Relaxed structures from a DFT study of these cases:
- W on Zn's site with added H near the interface of amorphous HfO2 on amorphous InGaZn4O7
- W on Zn's site near the interface of amorphous HfO2 on amorphous InGaZn4O7

They can include metastable forms and reference structures, such as a clean host or a free molecule. Learned potentials proposed many of the starting structures, and made any amorphous part.

A periodic cell (Ga11Hf40In11O157WZn43, charge +4), relaxed in r2SCAN:
263
Lattice="11 0 0 0 11 0 0 0 26.5684" pbc="T T T"
O 4.404 8.51 0.148
O 2.976 6.373 0.622
O 10.952 7.078 0.55
O 9.727 9.463 0.849
In 1.443 2.497 0.869
O 6.733 8.941 1.005
Zn 7.343 7.098 1.135
Zn 0.152 10.759 1.09
O 6.184 5.539 1.294
O 1.904 9.933 1.288
Zn 5.88 1.779 1.503
O 1.255 4.453 1.489
Zn 2.877 8.307 1.453
O 5.16 10.96 1.546
In 7.994 10.47 1.609
O 10.838 1.535 2.023
Zn 4.433 5.962 1.999
Zn 3.299 0.022 2.159
O 7.794 1.425 2.249
Zn 10.168 7.886 2.2
O 2.602 1.823 2.48
O 5.356 3.272 2.569
Zn 5.528 9.106 2.629
O 8.881 4.112 2.685
Zn 6.912 4.362 2.705
Ga 9.278 2.348 2.773
O 8.419 7.249 2.791
O 4.205 7.764 2.877
Zn 1.443 5.163 3.235
O 3.425 5.401 3.623
O 7.039 9.968 3.618
Zn 0.959 1.832 3.736
In 3.702 3.203 3.746
O 0.099 6.51 3.651
O 10.257 9.173 3.899
O 3.974 10.549 4.012
In 9.03 5.704 4.133
Zn 5.762 0.247 4.402
O 1.692 3.513 4.448
O 9.936 1.873 4.51
Zn 8.215 8.708 4.497
O 7.068 4.894 4.621
Ga 3.58 7.023 4.629
O 2.173 8.354 4.574
Zn 10.146 10.937 4.709
Ga 0.39 7.953 4.777
O 5.014 2.067 5.03
O 1.254 0.297 5.116
Ga 2.719 10.025 5.191
Zn 6.34 3.383 5.476
O 8.262 7.197 5.691
O 5.031 7.405 5.702
Zn 1.046 4.682 5.928
O 10.047 4.97 5.878
Zn 9.553 3.076 6.096
Zn 6.505 6.165 6.075
O 8.89 10.388 6.086
O 2.378 6.098 6.269
O 5.989 10.867 6.412
O 0.087 7.944 6.59
Ga 1.16 1.347 6.671
O 7.751 2.44 6.721
Zn 5.356 9.002 6.719
Zn 4.64 1.333 6.767
Ga 7.696 0.523 6.897
O 0.437 2.994 6.944
O 5.352 4.54 6.9
O 3.255 9.487 6.916
In 9.466 6.568 7.333
O 2.837 1.14 7.422
Zn 10.182 9.572 7.357
Zn 3.69 5.297 7.494
Zn 1.973 7.688 7.554
O 0.12 0.268 7.761
O 7.647 5.521 8.017
O 6.338 8.355 8.348
In 6.604 3.656 8.403
O 5.2 2.067 8.507
Ga 2.624 10.475 8.489
O 7.764 0.301 8.712
Zn 0.594 3.892 8.729
O 10.668 5.601 8.79
O 9.395 8.404 8.758
O 2.562 4.174 8.925
O 3.468 6.917 8.858
O 1.469 9.073 8.926
Zn 3.294 2.388 9.214
Zn 4.607 8.386 9.382
Zn 5.784 0.537 9.471
Ga 0.22 0.916 9.495
In 6.705 6.454 9.601
O 4.204 10.281 9.592
In 7.707 9.369 9.748
O 10.597 2.588 9.8
O 2.037 0.811 9.857
O 5.286 4.95 10.096
In 10.891 8.936 10.322
Zn 8.27 1.396 10.411
O 7.328 3.148 10.428
In 3.239 5.567 10.458
Ga 10.218 5.925 10.51
O 10.128 10.89 10.525
O 6.006 7.995 10.842
O 6.863 0.019 10.995
O 8.357 6.109 10.966
O 4.017 2.177 11.106
O 0.458 7.128 11.203
Zn 5.543 3.403 11.374
In 3.407 0.045 11.491
O 8.881 8.852 11.485
Zn 10.676 2.635 11.744
Zn 8.368 4.224 11.714
O 10.348 4.564 11.77
O 1.741 9.861 12.001
O 2.198 4.718 12.109
O 9.018 1.684 12.332
Zn 2.632 2.776 12.342
O 3.644 6.961 12.264
Zn 1.977 8.002 12.265
Zn 9.212 10.624 12.325
Zn 8.21 7.403 12.511
Ga 5.168 7.995 12.485
O 4.795 9.78 12.744
Zn 6.298 0.036 12.817
O 0.96 1.899 12.945
Zn 0.512 5.501 13.063
O 5.075 4.12 13.193
O 3.543 0.915 13.499
O 6.504 7.194 13.544
Zn 3.454 5.214 13.591
O 10.553 9.604 13.647
Zn 1.292 10.931 13.639
O 6.407 1.812 13.684
O 8.157 4.127 13.693
O 7.881 10.467 13.803
O 9.674 6.677 13.904
O 1.151 7.328 13.937
Ga 8.222 2.218 13.952
Zn 6.453 5.107 14.008
O 2.857 3.258 14.394
Hf 4.693 2.301 14.637
Zn 3.987 10.292 14.62
O 10.874 4.339 14.688
W 10.471 8.201 14.736
Hf 1.009 2.681 14.914
O 4.486 8.326 15.03
O 2.086 9.646 15.067
O 9.379 1.561 15.286
O 8.608 8.288 15.294
O 3.124 5.783 15.441
O 0.988 0.821 15.513
Hf 9.191 5.129 15.454
Hf 2.582 7.719 15.603
Hf 6.344 7.786 15.649
Hf 8.441 10.47 15.618
O 7.176 5.894 15.706
O 4.626 0.701 15.982
O 5.053 3.75 16.084
O 0.513 7.516 16.21
O 10.317 9.593 16.256
O 7.28 1.024 16.363
O 8.12 3.736 16.36
O 6.738 9.578 16.491
O 1.699 3.308 16.756
Hf 1.264 10.435 16.959
Hf 3.308 4.505 17.059
O 5.355 6.867 17.194
O 9.701 5.918 17.277
Hf 8.762 2.054 17.4
O 2.667 8.722 17.394
Hf 5.832 0.236 17.516
Hf 6.554 4.769 17.48
O 10.39 0.791 17.94
Hf 10.354 7.726 17.9
O 2.148 0.778 18.032
O 10.187 3.346 18.197
O 2.83 6.117 18.21
Hf 0.974 2.304 18.495
O 4.866 4.327 18.501
Hf 4.124 7.761 18.543
O 7.562 3.265 18.69
O 8.725 8.629 18.657
O 0.284 9.477 18.714
O 4.867 9.787 18.666
O 7.793 0.568 18.769
O 7.555 5.933 18.826
O 5.192 1.496 19.079
O 2.417 3.717 19.12
Hf 9.163 4.751 19.364
O 0.49 7.033 19.399
Hf 9.519 10.587 19.557
O 5.657 7.47 19.874
Hf 4.251 3.18 20.088
Hf 1.825 5.526 20.092
Hf 7.709 7.701 20.227
O 0.048 4.518 20.402
O 2.975 7.531 20.413
Hf 1.187 8.778 20.437
O 2.512 10.277 20.441
Hf 4.447 10.896 20.354
O 0.868 1.867 20.451
Hf 7.336 1.982 20.532
O 9.235 1.239 20.731
O 8.66 3.672 20.936
O 9.059 6.395 20.874
O 8.662 9.407 21.041
O 5.929 3.425 21.101
O 0.033 10.362 21.099
O 6.293 0.326 21.213
O 3.524 1.548 21.175
O 3.517 4.864 21.177
Hf 10.411 2.78 21.582
Hf 4.792 7.408 21.723
O 4.649 9.479 21.849
Hf 1.741 0.624 21.893
O 0.06 7.997 22.072
O 1.378 5.908 22.228
O 6.782 8.122 22.153
O 5.862 5.902 22.557
O 7.505 2.251 22.72
Hf 10.054 6.066 22.678
O 1.641 3.139 22.812
Hf 9.9 9.771 22.784
O 10.928 1.156 22.892
Hf 6.357 10.124 22.859
Hf 6.525 4.026 23.034
O 1.839 9.657 22.994
Hf 2.859 4.594 23.115
O 10.322 4.05 23.168
O 3.586 7.199 23.326
O 8.227 5.417 23.521
Hf 1.589 7.652 23.503
O 8.236 10.694 23.496
O 4.582 3.484 23.633
O 9.012 7.974 23.605
O 2.376 0.964 23.851
Hf 7.106 7.083 24.069
O 5.681 0.531 24.206
Hf 0.575 2.368 24.522
O 0.004 6.662 24.533
O 5.964 8.812 24.524
Hf 7.767 1.404 24.651
O 10.824 9.594 24.655
O 2.424 5.644 24.803
Hf 4.07 1.884 24.916
Zn 9.18 4.033 24.905
O 9.579 1.989 24.991
O 7.237 3.474 24.994
Hf 1.902 10.367 25.086
O 5.636 6.007 25.175
O 2.191 8.341 25.306
Hf 3.949 7.062 25.475
O 2.411 2.917 25.58
O 10.998 4.014 25.747
Hf 9.891 8.081 25.679
O 3.694 0.011 25.809
O 8.149 7.147 25.887
O 0.829 0.847 26.049
Hf 5.542 10.102 26.179
O 7.311 0.245 26.263
Zn 5.976 4.354 26.296
O 5.169 2.555 26.39
Hf 1.101 5.594 26.411

A periodic cell (Ga11Hf40In11O157WZn43, charge +4), relaxed in r2SCAN:
263
Lattice="11 0 0 0 11 0 0 0 26.5684" pbc="T T T"
O 4.354 8.582 0.13
O 10.882 7.124 0.585
O 2.894 6.474 0.665
In 1.558 2.518 0.791
O 6.731 8.974 0.947
O 9.694 9.52 0.89
Zn 0.152 10.802 1.068
Zn 7.308 7.123 1.162
O 6.157 5.552 1.298
Zn 5.885 1.79 1.429
O 1.319 4.449 1.462
Zn 2.836 8.366 1.484
O 1.839 9.964 1.511
O 5.159 10.978 1.536
In 7.962 10.519 1.601
O 10.902 1.595 1.973
Zn 4.414 6.018 1.96
Zn 3.316 0.044 2.168
Zn 10.161 7.966 2.216
O 7.814 1.458 2.285
O 2.667 1.867 2.431
O 5.439 3.244 2.579
O 8.938 4.137 2.624
Zn 5.525 9.156 2.585
Ga 9.333 2.369 2.719
Zn 6.966 4.368 2.658
O 8.421 7.262 2.8
O 4.231 7.794 2.861
Zn 1.491 5.152 3.217
O 3.468 5.406 3.598
O 0.144 6.494 3.642
O 7.067 9.962 3.602
Zn 1.012 1.841 3.673
In 3.768 3.213 3.721
O 10.287 9.156 3.917
O 4.041 10.558 4.002
In 9.095 5.693 4.097
Zn 5.824 0.275 4.374
O 1.756 3.501 4.43
O 9.992 1.875 4.464
Zn 8.23 8.672 4.455
O 7.145 4.875 4.586
Ga 3.638 7.031 4.589
O 2.22 8.342 4.572
Zn 10.189 10.943 4.668
Ga 0.44 7.937 4.761
O 5.065 2.071 5.029
O 1.319 0.297 5.063
Ga 2.775 10.02 5.153
Zn 6.419 3.363 5.428
O 8.32 7.178 5.684
O 5.088 7.382 5.672
O 10.108 4.942 5.848
Zn 1.1 4.657 5.903
Zn 6.571 6.154 6.012
Zn 9.618 3.048 6.058
O 8.964 10.405 6.08
O 2.433 6.067 6.242
O 6.057 10.859 6.389
Ga 1.248 1.328 6.62
O 0.152 7.919 6.578
O 7.819 2.416 6.712
Zn 5.442 8.99 6.664
Zn 4.723 1.321 6.764
Ga 7.752 0.505 6.894
O 0.496 2.956 6.923
O 5.468 4.53 6.873
O 3.342 9.472 6.867
In 9.549 6.528 7.303
Zn 10.234 9.549 7.308
O 2.916 1.122 7.398
Zn 3.788 5.267 7.398
Zn 2.063 7.653 7.501
O 0.26 0.205 7.724
O 7.789 5.444 8.033
O 6.45 8.316 8.276
In 6.704 3.611 8.368
Ga 2.728 10.441 8.438
O 5.292 2.029 8.524
O 7.807 0.262 8.714
Zn 0.694 3.863 8.694
O 9.475 8.377 8.735
O 10.783 5.574 8.757
O 3.595 6.862 8.773
O 2.674 4.101 8.859
O 1.624 9.012 8.903
Zn 3.389 2.322 9.215
Zn 4.721 8.337 9.295
Ga 0.351 0.898 9.435
Zn 5.868 0.49 9.502
O 4.31 10.227 9.545
In 6.827 6.41 9.562
In 7.784 9.321 9.733
O 2.153 0.755 9.846
O 10.72 2.554 9.79
O 5.424 4.876 10.067
In 0.009 8.901 10.223
In 3.371 5.497 10.342
Zn 8.354 1.329 10.396
O 7.452 3.085 10.405
O 10.242 10.853 10.417
Ga 10.339 5.903 10.477
O 6.132 7.963 10.764
O 8.492 6.128 10.954
O 6.977 10.965 11.041
O 4.129 2.045 11.141
O 0.558 7.124 11.136
Zn 5.653 3.299 11.316
O 8.977 8.88 11.489
In 3.518 10.92 11.47
Zn 8.456 4.242 11.622
Zn 10.743 2.572 11.73
O 10.457 4.519 11.725
O 2.341 4.599 11.985
O 1.77 9.796 11.987
O 3.769 6.873 12.105
Zn 2.117 7.926 12.164
Zn 9.498 10.604 12.227
O 9.113 1.524 12.348
Zn 2.698 2.678 12.291
Ga 5.283 7.913 12.407
Zn 8.348 7.427 12.532
O 4.883 9.684 12.627
O 1.025 1.847 12.946
Zn 6.53 10.787 12.884
Zn 0.708 5.272 13.015
O 5.221 3.968 13.146
Zn 3.642 5.147 13.386
O 6.592 7.078 13.444
O 3.585 0.677 13.594
O 8.261 4.082 13.57
Zn 1.606 10.968 13.64
O 6.553 1.598 13.783
O 1.296 7.032 13.77
Ga 8.311 2.228 13.918
Zn 6.544 5.071 13.924
O 10.12 9.693 13.879
O 9.707 6.942 14.082
O 2.936 3.109 14.327
O 7.251 9.645 14.326
Hf 4.789 2.24 14.635
O 10.966 4.25 14.621
W 0.014 8.226 14.64
O 1.658 9.186 14.7
Zn 4.365 10.189 14.66
O 4.47 8.259 14.934
Hf 1.125 2.604 14.958
O 9.401 1.443 15.226
O 3.235 5.647 15.174
Hf 9.29 5.142 15.384
O 1.213 0.691 15.525
Hf 8.714 10.29 15.487
O 7.324 5.86 15.55
Hf 2.709 7.52 15.642
Hf 6.564 7.826 15.566
O 4.77 0.734 16.011
O 5.086 3.734 16.028
O 8.214 3.665 16.201
O 0.549 7.273 16.169
O 8.425 8.365 16.271
O 10.562 9.465 16.27
O 7.495 0.475 16.512
O 1.779 3.326 16.762
Hf 3.363 4.63 16.947
O 5.608 6.691 17.036
O 5.887 9.219 16.999
O 2.856 9.108 17.077
Hf 1.33 10.441 17.134
O 9.632 5.888 17.208
Hf 8.688 2.017 17.319
Hf 6.581 4.765 17.39
O 3.048 6.597 17.516
Hf 5.798 0.194 17.687
Hf 10.109 7.835 17.687
O 10.2 0.731 18.044
Hf 4.545 8.09 18.098
O 1.988 0.878 18.236
O 10.109 3.382 18.217
O 7.215 2.989 18.365
O 4.759 4.445 18.443
Hf 0.885 2.468 18.601
O 0.389 9.262 18.673
O 7.569 5.859 18.831
O 7.509 0.461 18.929
O 8.742 8.663 18.94
O 4.668 10.005 18.951
O 5.068 1.599 19.203
O 2.178 4.033 19.177
O 0.097 6.65 19.242
Hf 9.402 5.088 19.308
Hf 9.27 10.625 19.643
O 5.494 7.509 19.8
Hf 4.112 3.357 20.082
Hf 7.552 7.704 20.315
Hf 7.115 2.071 20.36
Hf 1.55 5.599 20.415
O 0.48 2.049 20.512
O 8.512 3.693 20.508
Hf 1.079 8.873 20.527
Hf 4.288 0.081 20.565
O 2.594 7.457 20.627
O 2.338 10.399 20.638
O 8.926 1.202 20.803
O 10.773 4.664 20.884
O 8.858 6.436 21.002
O 3.227 1.794 21.083
O 5.796 3.503 21.103
O 10.773 10.377 21.067
O 8.224 9.559 21.244
O 3.341 4.861 21.341
O 6.093 0.574 21.418
Hf 9.896 2.787 21.688
Hf 4.59 7.405 21.697
O 4.64 9.49 21.843
Hf 1.498 0.858 21.892
O 10.933 7.893 22.028
O 6.617 8.003 22.164
O 1.271 5.806 22.48
O 5.639 5.899 22.587
O 7.736 2.534 22.676
Hf 9.974 5.986 22.677
Hf 6.511 10.058 22.699
O 1.46 3.021 22.842
Hf 9.866 9.837 22.908
O 10.726 1.117 23.009
Hf 6.425 4.096 23.015
O 1.418 9.656 22.978
O 10.127 3.981 23.334
Hf 2.72 4.419 23.295
O 3.506 7.404 23.387
O 8.106 5.479 23.499
Hf 1.473 7.636 23.521
O 4.521 3.44 23.617
O 8.229 10.843 23.563
O 2.505 0.841 23.686
O 8.866 8.137 23.704
Hf 7.002 7.113 24.131
O 5.672 0.604 24.211
O 6.039 8.933 24.5
Hf 0.332 2.467 24.574
O 10.874 6.715 24.556
Hf 7.663 1.467 24.664
O 10.68 9.706 24.799
Hf 4.055 1.806 24.852
O 2.353 5.707 24.851
O 7.081 3.542 25.005
Hf 1.802 10.415 24.972
Zn 8.999 4.121 25.059
O 9.427 2.066 25.215
O 5.519 6.082 25.219
O 2.061 8.418 25.31
O 2.31 2.989 25.354
Hf 3.838 7.14 25.488
Hf 9.782 8.12 25.716
O 3.603 0.007 25.815
O 10.879 4.113 25.813
O 8.095 7.067 25.916
O 0.829 0.914 26.012
Hf 5.507 10.152 26.128
O 7.22 0.377 26.319
Zn 5.823 4.379 26.311
O 4.979 2.6 26.411
Hf 1.023 5.655 26.454

A periodic cell (Ga11Hf40In11O157WZn43, charge +4), relaxed in r2SCAN:
263
Lattice="11 0 0 0 11 0 0 0 26.5684" pbc="T T T"
O 4.338 8.544 0.165
O 2.918 6.414 0.638
O 10.891 7.093 0.552
In 1.457 2.501 0.855
O 9.691 9.484 0.855
O 6.693 8.958 0.991
Zn 7.311 7.119 1.126
Zn 0.142 10.76 1.09
O 6.156 5.554 1.292
Zn 5.877 1.784 1.478
O 1.252 4.453 1.48
Zn 2.825 8.315 1.485
O 1.833 9.92 1.5
In 7.961 10.485 1.592
O 5.13 10.977 1.558
O 10.849 1.549 2.011
Zn 4.404 5.986 1.974
Zn 3.282 0.021 2.19
Zn 10.157 7.92 2.193
O 7.787 1.429 2.271
O 2.619 1.84 2.464
O 5.397 3.257 2.591
O 8.9 4.114 2.646
Zn 5.501 9.128 2.627
Zn 6.931 4.377 2.675
Ga 9.286 2.347 2.752
O 8.412 7.242 2.781
O 4.205 7.763 2.883
Zn 1.46 5.151 3.226
O 3.438 5.387 3.608
O 0.114 6.499 3.642
O 7.049 9.956 3.612
Zn 0.972 1.824 3.715
In 3.726 3.196 3.737
O 10.257 9.156 3.904
O 4.019 10.53 4.019
In 9.067 5.684 4.104
Zn 5.799 0.257 4.394
O 1.715 3.496 4.44
Zn 8.211 8.653 4.437
O 9.949 1.862 4.491
O 7.113 4.871 4.604
Ga 3.607 7.006 4.613
O 2.193 8.331 4.594
Zn 10.15 10.929 4.684
Ga 0.407 7.942 4.763
O 5.032 2.052 5.036
O 1.29 0.281 5.086
Ga 2.75 10.006 5.177
Zn 6.376 3.357 5.436
O 8.3 7.174 5.673
O 5.063 7.368 5.69
Zn 1.071 4.653 5.915
O 10.08 4.936 5.855
Zn 6.547 6.141 6.044
Zn 9.584 3.046 6.081
O 8.935 10.403 6.103
O 2.409 6.059 6.251
O 6.028 10.853 6.406
Ga 1.218 1.316 6.643
O 0.123 7.92 6.582
O 7.782 2.414 6.727
Zn 5.414 8.981 6.674
Zn 4.691 1.315 6.78
Ga 7.722 0.503 6.913
O 0.467 2.948 6.93
O 5.41 4.5 6.88
O 3.314 9.465 6.895
In 9.517 6.529 7.304
Zn 10.207 9.546 7.324
O 2.886 1.115 7.419
Zn 3.745 5.254 7.435
Zn 2.039 7.659 7.504
O 0.234 0.196 7.745
O 7.721 5.46 7.995
O 6.412 8.32 8.289
In 6.657 3.607 8.373
O 5.253 2.019 8.545
Ga 2.697 10.439 8.472
O 7.776 0.264 8.736
Zn 0.661 3.849 8.703
O 9.435 8.364 8.739
O 10.745 5.563 8.753
O 3.554 6.862 8.787
O 2.633 4.102 8.893
O 1.592 9.005 8.922
Zn 3.355 2.323 9.239
Zn 4.677 8.339 9.306
Zn 5.824 0.483 9.53
Ga 0.324 0.886 9.458
In 6.779 6.407 9.554
O 4.27 10.223 9.591
In 7.748 9.319 9.747
O 10.677 2.541 9.789
O 2.126 0.754 9.872
O 5.36 4.897 10.077
In 10.969 8.865 10.225
Zn 8.292 1.351 10.399
O 7.399 3.11 10.404
In 3.301 5.528 10.38
O 10.238 10.813 10.426
Ga 10.314 5.884 10.477
O 6.093 7.956 10.767
O 8.457 6.121 10.924
O 6.94 10.959 11.059
O 4.092 2.057 11.173
O 0.538 7.103 11.151
Zn 5.605 3.335 11.331
O 8.932 8.874 11.5
In 3.489 10.939 11.529
Zn 8.422 4.246 11.634
Zn 10.723 2.58 11.73
O 10.418 4.515 11.731
O 2.26 4.654 12.018
O 1.773 9.813 12.075
O 3.713 6.903 12.151
Zn 9.467 10.611 12.211
O 9.073 1.536 12.301
Zn 2.643 2.736 12.268
Zn 2.043 7.941 12.261
Ga 5.246 7.914 12.398
Zn 8.348 7.379 12.518
O 4.877 9.682 12.677
O 1.012 1.85 12.93
Zn 6.523 10.789 12.912
Zn 0.564 5.392 13.063
O 5.186 4.005 13.16
Zn 3.571 5.154 13.432
O 6.561 7.109 13.458
O 8.236 4.096 13.579
O 3.577 0.673 13.661
Zn 1.569 10.909 13.727
O 6.53 1.622 13.767
Ga 8.289 2.257 13.885
Zn 6.536 5.068 13.94
O 9.741 6.775 13.93
O 1.189 7.138 13.867
O 10.12 9.696 13.857
O 2.932 3.134 14.299
O 7.263 9.712 14.401
Hf 4.772 2.256 14.631
O 10.913 4.268 14.671
Zn 4.374 10.194 14.685
W 10.755 8.195 14.77
Hf 1.103 2.639 14.907
O 1.485 9.223 14.949
O 9.446 1.425 15.094
O 4.444 8.298 15.09
O 3.142 5.686 15.205
O 1.192 0.757 15.525
Hf 9.299 5.183 15.513
Hf 6.647 7.86 15.51
Hf 8.801 10.446 15.455
O 7.338 5.859 15.55
Hf 2.61 7.571 15.697
O 8.806 8.15 15.792
O 4.83 0.752 16.036
O 5.085 3.758 16.037
O 8.213 3.654 16.236
O 0.468 7.243 16.256
O 10.481 9.57 16.394
O 7.567 0.583 16.498
O 1.759 3.369 16.716
Hf 3.352 4.652 16.965
O 5.659 6.724 16.99
O 6.117 9.227 16.997
Hf 1.316 10.488 17.109
O 2.804 9.092 17.209
Hf 6.559 4.854 17.39
O 9.599 5.881 17.404
Hf 8.732 2.077 17.453
O 3.088 6.606 17.555
Hf 5.903 0.229 17.654
Hf 10.203 7.828 17.818
O 10.335 0.864 17.977
Hf 4.601 8.133 18.025
O 2.096 0.931 18.155
O 10.139 3.397 18.275
O 4.82 4.466 18.438
Hf 0.958 2.487 18.532
O 7.524 3.332 18.629
O 8.646 8.734 18.72
O 0.237 9.513 18.745
O 4.744 10.044 18.843
O 7.685 0.679 18.886
O 7.45 5.986 18.888
O 2.294 4.065 19.08
O 5.189 1.639 19.165
O 0.443 7.06 19.325
Hf 9.073 4.854 19.396
Hf 9.451 10.647 19.615
O 5.507 7.62 19.765
Hf 4.185 3.343 20.055
Hf 7.599 7.766 20.242
Hf 1.625 5.644 20.317
Hf 4.333 0.068 20.473
O 0.732 2.022 20.47
Hf 7.21 2.062 20.546
Hf 1.121 8.827 20.468
O 2.407 10.38 20.517
O 10.858 4.658 20.601
O 2.698 7.494 20.683
O 9.117 1.291 20.785
O 8.518 3.73 20.943
O 8.945 6.478 20.903
O 3.358 1.752 21.129
O 5.825 3.534 21.107
O 8.539 9.489 21.09
O 10.926 10.426 21.117
O 6.181 0.44 21.317
O 3.396 4.892 21.271
Hf 10.237 2.823 21.638
Hf 4.625 7.455 21.656
Hf 1.61 0.75 21.886
O 4.559 9.534 21.867
O 10.983 7.993 22.056
O 6.667 8.154 22.124
O 1.256 5.85 22.374
O 5.739 5.961 22.514
O 7.416 2.332 22.747
Hf 9.964 6.072 22.683
O 1.499 3.118 22.834
Hf 9.82 9.81 22.811
O 10.807 1.176 22.937
Hf 6.297 10.13 22.857
Hf 6.437 4.103 23.046
O 1.684 9.684 22.99
Hf 2.768 4.525 23.195
O 10.181 4.046 23.253
O 3.548 7.297 23.362
O 8.119 5.462 23.5
Hf 1.534 7.667 23.488
O 8.161 10.745 23.527
O 8.922 8.016 23.604
O 4.518 3.483 23.657
O 2.373 0.966 23.799
Hf 7.01 7.122 24.046
O 5.603 0.544 24.239
O 10.928 6.698 24.534
O 5.91 8.849 24.542
Hf 0.442 2.405 24.559
Hf 7.674 1.445 24.663
O 10.721 9.642 24.687
O 2.377 5.683 24.823
Hf 4.011 1.871 24.924
O 7.162 3.529 25.024
Zn 9.076 4.076 24.983
Hf 1.816 10.391 25.005
O 9.478 2.012 25.073
O 5.558 6.025 25.156
O 2.107 8.383 25.302
O 2.332 2.961 25.517
Hf 3.886 7.109 25.473
Hf 9.819 8.094 25.673
O 3.592 0.019 25.835
O 10.913 4.056 25.78
O 8.081 7.148 25.869
O 0.792 0.865 26.043
Hf 5.469 10.133 26.186
O 7.221 0.307 26.293
Zn 5.894 4.378 26.302
O 5.076 2.581 26.411
Hf 1.046 5.619 26.423
